Calculated properties

β-Si3N4(0001) with 6.0 OH and 6.0 NH per nm², MoO2Cl2 adsorbed on a full inhibitor layer of bis(dimethylamino)dimethylsilane (bound by SiMe2(NMe2)2 + H* → SiC4H12N* + C2H7N; 2.0 per nm²), less one molecule per cell,, 1.50 nm² cell by r2SCAN+rVV10 (remark: not checked against measurements; the slab has a lower form) -> molecular adsorption energy, E(surface + molecule) − E(surface) − E(molecule) -0.93 eV
clean TiN (100) facet, H2O adsorbed on a full inhibitor layer of 3-hexyne (bound by hexyne → C6H9* + ½ H2; 2.8 per nm²), 1.78 nm² surface unit cell by optB88-vdW//r2SCAN+rVV10 (remark: r2SCAN+rVV10 missed its lab check on layers' densities and losses) -> molecular adsorption energy, E(surface + molecule) − E(surface) − E(molecule) -1.04 eV
amorphous SiO2 with 4.1 OH/nm², B2H6 adsorbed, 1.45 nm² surface unit cell by optB88-vdW//r2SCAN+rVV10 (remark: not checked against measurements; one patch of a glass that a learned potential made; the slab has a lower form) -> molecular adsorption energy, E(surface + molecule) − E(surface) − E(molecule) -0.52 eV
bare molybdenum(110), pentanenitrile adsorbed, 1.12 nm² surface unit cell by RPBE//r2SCAN+rVV10 (remark: not checked against measurements) -> molecular adsorption energy, E(surface + molecule) − E(surface) − E(molecule) -1.99 eV
amorphous Al2O3 with 7.2 OH/nm², dicarbonyl(methylcyclopentadienyl)(nitrosyl)molybdenum adsorbed on a full inhibitor layer of acetic acid (bound by AcOH + OH* → C2H3O2* + H2O; 5.4 per nm²), 1.11 nm² surface unit cell by ωB97M-V//r2SCAN+rVV10 (remark: not checked against measurements; one patch of a glass that a learned potential made; the reference layer relaxed to a lower form; the slab has a lower form) -> molecular adsorption energy, E(surface + molecule) − E(surface) − E(molecule) -0.77 eV
bare ruthenium(0001), (cyclopentadienyl)tris(dimethylamido)hafnium adsorbed on a full inhibitor layer of pyridine (bound by pyridine → pyridine*; 2.5 per nm²), 1.57 nm² surface unit cell by r2SCAN+rVV10 (remark: not checked against measurements) -> molecular adsorption energy, E(surface + molecule) − E(surface) − E(molecule) -1.00 eV
amorphous HfO2 with 6.7 OH/nm², benzenethiol adsorbed, 1.19 nm² surface unit cell by ωB97M-V//r2SCAN+rVV10 (remark: not checked against measurements; one patch of a glass that a learned potential made) -> molecular adsorption energy, E(surface + molecule) − E(surface) − E(molecule) -1.10 eV
bare copper(111), (cyclopentadienyl)tris(dimethylamido)hafnium adsorbed on a full inhibitor layer of hexafluoroacetylacetone (enol) (bound by Hhfac → C5HO2F6* + ½ H2; 2.7 per nm²), 1.48 nm² surface unit cell by r2SCAN+rVV10 (remark: not checked against measurements) -> molecular adsorption energy, E(surface + molecule) − E(surface) − E(molecule) -0.68 eV
bare W(110), dimethylbis(methylcyclopentadienyl)hafnium adsorbed on a full inhibitor layer of aniline (bound by aniline → C6H6N* + ½ H2; 2.0 per nm²), less one molecule per cell,, 1.48 nm² cell by optB88-vdW//r2SCAN+rVV10 (remark: not checked against measurements) -> molecular adsorption energy, E(surface + molecule) − E(surface) − E(molecule) -0.70 eV